Formula; Space group; Case; Theory; Result
Ta4CoP; No. 97; C_P defect, 1 out of 4; r2SCAN+SOC; density of states within about 0.4 eV of the Fermi level 0.615 states/eV per atom
BaAu2Sn; No. 194; Ge_Sn defect, 1 out of 8; DFT-PBEsol; density of states within about 0.4 eV of the Fermi level 0.495 states/eV per atom
CaCo4P2; P42/mnm; neutral P vacancy, 28-atom cell; SOGGA; density of states within about 0.4 eV of the Fermi level 1.072 states/eV per atom
Sc2Au3In; No. 164; -; DFT-r2SCAN; density of states within about 0.4 eV of the Fermi level 0.481 states/eV per atom
Ta4Nb2C3; P3m1; N substituting for C (site 1 of 3), 1 in 12; optB88-vdW; density of states within about 0.4 eV of the Fermi level 0.349 states/eV per atom
UMoB4; No. 65; -; DFT-r2SCAN; "density of states within about 0.4 eV of the Fermi level 0.519 states/eV per atom; spin polarisation near the Fermi level 23.20 %; largest spin moment on one atom 1.519 μB"
Pd14CuBi; No. 38; V_Pd^{0} defect (site 5 of 7), cell size N_atoms = 32; DFT-r2SCAN; density of states within about 0.4 eV of the Fermi level 1.269 states/eV per atom
Heusler Co2FeSi; -; As_Fe defect, 1 out of 8; DFT-PBEsol; "density of states within about 0.4 eV of the Fermi level 1.125 states/eV per atom; spin polarisation near the Fermi level -66.45 %; net spin moment of the cell 38.54 μB; largest spin moment on one atom 2.755 μB"
FeCo2InN; No. 10; Al_Co defect, 1 out of 12; DFT-PBEsol; "density of states within about 0.4 eV of the Fermi level 0.999 states/eV per atom; spin polarisation near the Fermi level -22.20 %; net spin moment of the cell 14.6 μB; largest spin moment on one atom 1.564 μB"
Hf2RuAl3; No. 166; C_i^{0} defect, cell size N_atoms = 24; DFT-r2SCAN; density of states within about 0.4 eV of the Fermi level 0.602 states/eV per atom
Ba6PdN; No. 12; H_i^{0} defect, cell size N_atoms = 32; DFT-PBEsol; density of states within about 0.4 eV of the Fermi level 1.000 states/eV per atom
LaPd6Cu6; No. 12; N_i^{0} defect, cell size N_atoms = 26; DFT-PBEsol; density of states within about 0.4 eV of the Fermi level 0.443 states/eV per atom
Nb2Pd9Bi; No. 123; Sc_Nb defect, 1 out of 4; DFT-PBEsol; density of states within about 0.4 eV of the Fermi level 0.560 states/eV per atom
La2RuNi3Si4; No. 115; Cu_Ni defect (4-fold site), 8.33% Cu doping; DFT-r2SCAN; density of states within about 0.4 eV of the Fermi level 0.478 states/eV per atom
Ti3VC2N2; No. 123; -; SG4; density of states within about 0.4 eV of the Fermi level 0.438 states/eV per atom
TaW3S4Se4; No. 44; Se_S^{0} defect (next to 1 Ta and 2 W), cell size N_atoms = 24; r2SCAN+D3(BJ); density of states within about 0.4 eV of the Fermi level 0.255 states/eV per atom